Simulation summary

formula & symmetry & system & theory & remark & result \\
\hline
non-crystalline Ga-Zn oxide of metal composition Ga:Zn = 1:2 & - & O atom (bonded to 1 Ga and 3 Zn; 3.26 Å from the defect) at interstitial H (charge +1; as a hydroxyl; nearest metals Zn at 2.5 Å, Zn at 2.7 Å, Zn at 2.8 Å, Ga at 2.8 Å and Ga at 3.1 Å) & DFT-r2SCAN & such values missed their lab check; a learned potential made the glass; includes a lasting rearrangement of the glass & ¹⁷O QCC (C_Q) -2.23 MHz; η (EFG) 0.32 \\
2×1-reconstructed Si(100) with each dimer atom terminated by one H & - & reaction Si-H* + SiMe3Cl → Si-SiMe3* + HCl (ligand exchange on a hydrogen-ended surface), slab model with a 1.18 nm² lateral cell & transition-state theory on rev-vdW-DF2//r2SCAN+rVV10 & not checked against measurements & log10[k(300 °C)/s⁻¹], starting from the adsorbed state -2.5; log10[k(400 °C)/s⁻¹], starting from the adsorbed state -0.3 \\
an O vacancy with added H near the interface of amorphous Al2O3 on amorphous InGa3Zn2O8 & - & 0.7 Å into the amorphous Al2O3 from interface 1 & DFT-r2SCAN & one site in one model; a lower structure may be missing; the passivant doesn't stay bonded at the defect; includes a wider rearrangement of the stack; not checked against measurements & passivation reaction energy at the midgap Fermi level of amorphous InGa$_{3}$Zn$_{2}$O$_{8}$, chemical potential set by H$_{2}$ molecules (negative if exothermic) -1.90 eV \\
neon–selenium neutral-atom pair in isolation & - & vs. E$_{cm}$, classical scattering on the repulsive part of V(r), lowest state found & scalar-relativistic MP2 & not checked against measurements & MTCS at 100 eV 2.75 Å²; MTCS at 300 eV 1.67 Å²; MTCS at 1000 eV 0.808 Å²; MTCS at 3000 eV 0.365 Å² \\
TiSi2 & Fddd & Si migration by the vacancy mechanism, self-diffusion, axes a < b < c & PBEsol on r2SCAN geometries & not checked against measurements; activation energies built on it missed their lab check & migration barrier within the (001) plane 0.52 eV; upper limit on the migration energy for diffusion in all three dimensions 0.75 eV \\
iridium oxide & P4$_{2}$/mnm & Al$_{i}$ diffusion & RPBE on r2SCAN geometries & not checked against measurements & E$_{m}$ along [001] 0.44 eV; migration energy for three-dimensional diffusion 1.59 eV; solution energy at the highest saddle point, relative to bulk Al -0.39 eV \\
B migration toward the Al-terminated (100) face of RuAl from below & - & 1.4 B atoms/nm², from the lowest-energy site at a depth of 2.15–4.3 Å to the lowest-energy site within 2.15 Å below the surface & RPBE on rescaled rev-vdW-DF2 geometries & not checked against measurements & overall activation barrier E$_{a}$ (not ZPE-corrected) 1.06 eV \\
reaction Ru(CH3NC(CH3)NCH2)(Me-amd)* → Ru(Me-amd)* + CH3NC(CH3)NCH2* on Ru(10-11) & - & Me-amd: N,N'-dimethylacetamidinate & harmonic transition-state theory on r2SCAN+rVV10//rev-vdW-DF2 & the same calculation in rev-vdW-DF2 missed its lab check on barriers; the barrier may be too low, as DFT didn't follow the whole path & log₁₀ of the forward rate constant k$_{f}$ (s⁻¹) at 200 °C 1.1; log₁₀ of the forward rate constant k$_{f}$ (s⁻¹) at 300 °C 3.5; log₁₀ of the forward rate constant k$_{f}$ (s⁻¹) at 400 °C 5.2; log10 k$_{b}$ (s⁻¹ per site, unit coverages) at 300 °C 1.5 \\
the gas-phase dissociative ionization e⁻ + NbO2Cl → NbOCl⁺ + O + 2 e⁻ & - & - & PBE0-D3(BJ)//ωB97X-D3(BJ) & not checked against measurements & minimum energy thermochemically required for the reaction at 0 K 14.44 eV \\
gaseous Cr(CO)4 & - & - & r2SCAN-D4//PBE0-D3(BJ) & - & energy of the quintet relative to the singlet 66.2 kJ/mol \\
pristine AlN(10$\bar{1}$0) & - & C atom (bonded to O, and to Al of the surface) of intact adsorbed CO, adsorption density 1.08 nm⁻² & PBEsol ΔSCF on r2SCAN+rVV10 geometries & not checked against measurements; less sure, as electrons probably drifted into a level that the hole pulls down & C 1s binding energy minus that of C bonded to O in gaseous CO -3.64 eV \\
[Ag(C$_{3}$H$_{4}$N$_{2}$)(H$_{2}$O)$_{3}$]⁺(aq) & - & roughly tetrahedral, singlet, ligand bound by 1 ring N, protonated at ring N; ligand, in any protonation state: pyrazole & ωB97M-V/SMD//B3LYP-D4 with no outer waters & - & HOMO eigenvalue -9.592 eV; orbital energy of the possibly diffuse LUMO 0.408 eV; implicit solvation energy -248.8 kJ mol⁻¹; dipole moment about the center of mass 3.37 D \\
neon–cadmium neutral-atom pair in isolation & - & lowest-energy electronic solution found, vs. two non-interacting atoms & scalar-relativistic PBE0 & not checked against measurements & energy relative to the separated atoms at R = 1.1 Å 55.76 eV; energy relative to the separated atoms at R = 1.2 Å 35.67 eV; energy relative to the separated atoms at R = 1.3 Å 22.88 eV; energy relative to the separated atoms at R = 1.4 Å 14.82 eV; energy relative to the separated atoms at R = 1.5 Å 9.730 eV; energy relative to the separated atoms at R = 1.6 Å 6.495 eV \\
amorphous In-Ga-Zn oxide (In:Ga:Zn = 1:1:4) & - & O atom (bonded to 1 In, 1 Ga and 2 Zn; 2.90 Å from the defect) at interstitial H (charge +1; as a hydroxyl; nearest metals Zn at 2.3 Å, Ga at 2.5 Å, Zn at 2.5 Å, In at 2.6 Å and Zn at 2.9 Å) & DFT-r2SCAN & not checked against measurements; a learned potential made the glass; includes a lasting rearrangement of the glass; without the cell's charged background, about 0.2 eV higher per unit of positive charge; with the core hole its sign may differ & initial-state ΔBE(O 1s) vs. the O mean in the defect-free film 0.46 eV; initial-state O 1s core-level shift (CLS) from the same atom's binding energy in the pristine structure 0.08 eV \\
gallium phosphide & F$\bar{4}$3m & 90° partial dislocation of Shockley type, Burgers vector 1/6⟨112⟩, line along ⟨110⟩, glide plane (111), core structure: glide set, with the double-period reconstruction, dipole array with cores 19 Å apart & dielectric-dependent r2SCAN hybrid on r2SCAN geometries & not checked against measurements & total energy per unit length of dislocation line, E$_{core}$ + E$_{el}$ + E$_{SF}$, Ga/P core average 0.651 eV/Å \\
beta-Si3N4 & P63/m & Cr on Si's site, charge -2, spin 2, about Cs symmetry, nucleus: Si with 4 N at 1.64 to 1.76 Å, 2.93 Å from the atom with the most spin, mean of 2 alike & DFT-HSE06 & the isotropic part lacks core polarization & Si-29 contact hyperfine constant -6.14 MHz; ²⁹Si dipolar hyperfine coupling T (A∥ = a$_{iso}$ + 2T) -0.49 MHz \\
elementary step SiH$_{4}$(ads) + F(ads) → SiH$_{3}$(ads) + HF(ads) on tetragonal WSi$_{2}$(112) with Si termination & - & - & rev-vdW-DF2 & not checked against measurements & surface reaction energy ΔE, each adsorbate in its own cell 0.91 eV \\
OH- and H-covered GaAs(110), each outermost Ga bearing one OH and each outermost As one H & - & reaction O-H* + Hf(NMe2)4 → O-Hf(NMe2)3* + HNMe2 (first ligand exchange), slab model with a 1.35 nm² lateral cell & ωB97M-V//r2SCAN+rVV10 & not checked against measurements & reactant adsorption energy (negative if bound) -1.23 eV; energy of the separated products relative to the separated reactants -1.42 eV; reaction energy from separated reactants to adsorbed products, before desorption -2.14 eV; desorption energy of the gas-phase product 0.72 eV \\
the reaction Co(tmeda)Cl2* + Al(N(CH3)2)2* → Co(tmeda)Cl* + Al(N(CH3)2)2Cl* on Al/Co-terminated CoAl(110) & - & tmeda: tetramethylethylenediamine & optB88-vdW//rev-vdW-DF2 & this method puts whole depositions too far uphill & surface reaction energy ΔE, each adsorbate in its own cell -1.10 eV \\
In-Ga-Zn oxide (amorphous, 1:3:6 metal atomic ratio) & - & 10 O atoms (those within 4 Å of the defect) at an O vacancy (charge +2; the missing O was bonded to 2 Ga and 1 Zn; nearest metals Ga at 1.8 Å, Zn at 2.0 Å, Ga at 2.7 Å, Zn at 3.0 Å and Zn at 3.5 Å) & DFT-r2SCAN & not checked against measurements; a learned potential made the glass; includes a lasting rearrangement of the glass; without the cell's charged background, about 0.2 eV higher per unit of positive charge & average defect-induced change in the initial-state O 1s binding energy of the same atoms 0.03 eV \\
a-InGaZnO$_{4}$ (cooling rate 270 K/ps) & - & O atom (bonded to 2 In and 2 Zn; 2.66 Å from the defect) at interstitial H (charge -1; as a hydroxyl; nearest metals Zn at 2.6 Å, In at 2.7 Å, In at 2.7 Å, In at 2.7 Å and In at 2.9 Å) & LAK on r2SCAN geometries & such values missed their lab check; a learned potential made the glass; it may ionize in a larger cell; metals trap two of the electrons, and in HSE06 such forms are almost never as stable as charge +1 & ¹⁷O QCC (C_Q) -0.90 MHz \\
the aqueous cleavage of the Si-Si bond of SiH(OH)-SiH2 in the ring SiH(OH)(SiH2)4 (a cluster model of amorphous silicon) by HF & - & 3 further explicit waters, etchant at 1 mol/L, associative path & PBE0-D3(BJ)/SMD//B3LYP-D4 & this method missed its lab check; the change with temperature is unreliable & decadic logarithm of the Eyring–Polanyi rate per bond in s⁻¹ at 80 °C with etchant at 1 mol dm⁻³ 0.6 \\
TaC & Fm-3m & Ru migration by the vacancy mechanism, on C's site, paired with a vacancy of C, rich limits set by the pure elements or spontaneous vacancies, ignoring other compounds & optB86b-vdW on r2SCAN geometries & the same calculation in r2SCAN missed its lab check; diffusion in real samples may be far faster & Ta-rich activation energy for diffusion via equilibrium vacancies 2.61 eV; C-rich activation energy for diffusion via equilibrium vacancies 3.21 eV \\
polar orthorhombic ZrO$_{2}$ whose cation sites are 3.12% La and 3.12% Ga, with 1.56% of the O sites vacant to compensate & - & stress-free, one Zr$_{30}$LaGaO$_{63}$ SQS, monodomain, 1 = long axis, 3 = polarization direction with fluorite as the nonpolar reference & DFT-PBEsol & not checked against measurements & elastic constant C$_{11}$ 338 GPa; elastic constant C$_{22}$ 330 GPa; elastic constant C$_{33}$ 327 GPa; elastic constant C$_{23}$ 107 GPa; elastic constant C$_{13}$ 101 GPa; elastic constant C$_{12}$ 131 GPa \\